We ran SevenNet-l3i5 (machine-learned potential) on NiCo<sub>2</sub>TiSi<sub>2</sub> (space group Pmn2<sub>1</sub>, orthorhombic) (remark: without LO-TO splitting) and found that its highest-frequency Γ mode without LO–TO splitting is 440 cm^-1.
When Ga<sub>2</sub>ScN<sub>3</sub> (space group P3m1, trigonal) is calculated with PBEsol, the lowest Γ-point phonon frequency excluding acoustic modes (imaginary reported as negative) is 97.69 cm^-1.
When Ga<sub>2</sub>AsSb (space group P3m1, trigonal) (under biaxial strain of +3% in the (0001) plane) is calculated with PBE+D3(BJ), the strain energy per atom is 17.50 meV/atom and the mean in-plane stress σ<sub>∥</sub> (positive = tensile) is 3.467 GPa.
When Pb2SnTiO6 (space group Fm-3m) is calculated with PBEsol+U, the directional harmonic mean hole mass ⟨1/m<sub>h</sub>*⟩⁻¹ is 0.786 m₀.
When rocksalt scandium monobismuthide (space group Fm-3m, cubic) is calculated with PBE, the electronic density of states near the Fermi level (within about 0.2 eV) is 0.199 states/eV per atom, the Fermi velocity averaged over the Fermi surface is 6.027 10⁵ m/s, the polarization-averaged intraband plasma energy is 2.661 eV and the direction-averaged ρλ is 44.32 10⁻¹⁶ Ω m².
When SnAg<sub>2</sub>Au<sub>3</sub> (space group C2/m, monoclinic) (under biaxial strain of -1.5% in the (001) plane) is calculated with PBEsol, the volume is 17.6 Å3/atom.
When TaLi<sub>2</sub>PO<sub>6</sub> (space group R3, rhombohedral) is calculated with PBEsol, the volume is 8.9 Å3/atom.
When Mg<sub>2</sub>Ge<sub>2</sub>N<sub>3</sub>Cl<sub>3</sub> (space group R3, rhombohedral) (at the lattice parameters of Cd<sub>2</sub>Ge<sub>2</sub>N<sub>3</sub>Cl<sub>3</sub>) is calculated with HSE06@PBE, the calculated minimum direct energy gap is 2.598 eV.
We ran LDA on a 2D sheet of AlSb (aluminium antimonide) (remark: doubtful) and found that its work function φ is 4.49 eV.
We ran PBEsol on Rb2TeCl3Br3 (space group R3m) (+1.5% uniaxial strain along [11-20]) and found that its calculated minimum direct energy gap is 2.406 eV.
We ran PET-OMat-S (machine-learned potential) on Sn<sub>2</sub>AsI (space group R-3m, rhombohedral) (under 1.5 GPa) and found that its volume is 30.4 Å3/atom.
We ran PBEsol on berlinite (aluminum orthophosphate) (space group P3<sub>2</sub>21, trigonal) (ε_[11-20] = -4.5%, uniaxial) and found that its calculated minimum direct energy gap is 5.797 eV.